Calculated properties

Mg5InGa6Al3Te20 (C2, No. 5) / r²SCAN / theoretical band gap: 1.95 eV